Calculations on ThRu₂Al (Fm3̄m, no. 225) with DFT-r2SCAN yield a share of sunlight that a flat surface absorbs of 47 %, a plasmonic quality −ε1/ε2 at 800 nm of 0.00, a reflectance at 800 nm of 56 % and a transmittance of daylight through a film 10 nm thick of 22 %. With DFT-r2SCAN, we obtain for Zn(OH)I (Cc) an electronic permittivity by r2SCAN of 3.35. Calculations on PoTe (Fm3̄m, no. 225) with r2SCAN+rVV10 yield a calculated band gap of 0.00 eV. With DFT-r2SCAN, we obtain for RbOCN (Pnma, no. 62) a highest vibration at Γ, without the longitudinal shift of 2286 cm⁻¹, a frequency of the strongest Raman line of 113 cm⁻¹, a scattering efficiency of the strongest Raman line above 50 cm⁻¹ of 67.3 10⁻⁹ per cm and steradian, a scattering efficiency of all the Raman lines above 50 cm⁻¹, longitudinal ones aside of 299.6 10⁻⁹ per cm and steradian and a share of the strongest Raman line in the area of all above 50 cm⁻¹, longitudinal ones aside of 22 %. Calculations on CsGeBr₃ (P4mm, no. 99) with r2SCAN+rVV10 yield a calculated Kane energy of the transition across the least direct gap of 7.98 eV and a calculated height of the onset of absorption above the band gap of 0.07 eV. Calculations on ThC₂ (I4/mmm, no. 139) with r2SCAN, for the best-conducting or the mean polarisation yield an energy of the lowest plasmon for the best-conducting or the mean polarisation of 3.20 eV. Calculations on Na3In5Si8O24 (C2) with r2SCAN+rVV10 yield a volume of 11.8 Å³/atom. Calculations on Hg₆GeSe (P3m1, no. 156) with r2SCAN+rVV10, for the best-conducting or the mean polarisation yield an energy of the lowest plasmon for the best-conducting or the mean polarisation of 10.93 eV. Calculations on BaAg2Te2 (P-3m1) with DD-RSH-CAM with spin-orbit coupling yield a calculated excess of the least direct gap over the band gap by DD-RSH-CAM of 0.00 eV. With r2SCANh, we obtain for K₄Ti₃S₁₄ (C2/c, no. 15) a net moment of 0.00 μB/atom. With r2SCAN+rVV10, we obtain for LiPH2 (P-421m) an energy of formation of -0.24 eV/atom. Calculations on AgBiSeS (Cc) with DFT-HSE06 yield a calculated band gap of 0.88 eV. Calculations on LiLuCo2B8 (Amm2) with DFT-r2SCAN yield a bulk modulus of 209 GPa. Calculations on Li₃CuS₂ (Ibam, no. 72) with DFT-HSE06 yield a calculated band gap of 3.11 eV. With PBE, from the optical spectrum, we obtain for SrGa₃Si (I4mm, no. 107) (wavelength: 800, thickness: 10) a plasma energy of the free electrons of 5.07 eV. Calculations on RbTaB₂O₆ (Cm, no. 8) with DFT-r2SCAN yield a bulk modulus of 84 GPa.